{"compound": "YSeO3F", "space_group": "P21/m", "system": "(010) slab, 3.5 Å slab", "method": "HSE06", "surface energy per unit area [J/m^2]": 0.54}
{"compound": "Zn7CdSeTe7", "space_group": "P1", "system": "neutral Te-on-Zn antisite (site 6 of 7), 32 atoms per supercell", "method": "LC-ωPBE", "calculated maximum gap around the Fermi energy [eV]": 5.488, "calculated HOMO-LUMO energy gap ΔEHL [eV]": 5.488}
{"compound": "Zn2HgMg2Se5", "space_group": "Cm", "system": "neutral Zn monovacancy (site 1 of 2), pure-element reservoirs, 30-atom supercell", "method": "PBEsol", "remark": "doubtful", "energy of formation [eV]": 3.40}
{"compound": "Y2CS", "space_group": "P63/mmc", "system": "Si-for-C substitution, 1/8 substitution", "method": "r2SCAN", "ΔE_sub [eV]": 1.20}
{"compound": "NaCl-type ScS", "system": "Ta-for-Sc substitution, 1/16 substitution", "method": "LDA", "N(E) within ~0.4 eV of EF [states/eV per atom]": 0.586}
{"compound": "ThNAt", "space_group": "P4/nmm", "system": "C-for-N substitution, 1/8 substitution", "method": "rVV10", "total spin magnetic moment of the cell [μB]": 1, "largest atomic spin magnetic moment [μB]": 0.407}
{"compound": "Co3Lu", "space_group": "C2/m", "method": "PBEsol", "N(E) within ~0.4 eV of EF [states/eV per atom]": 1.295, "DOS spin polarization near EF [%]": -55.89, "largest atomic spin magnetic moment [μB]": 1.463}
{"compound": "HfBa2OS3", "space_group": "Immm", "system": "(010) slab, 7.5 Å slab", "method": "TM", "electron affinity [eV]": 2.70}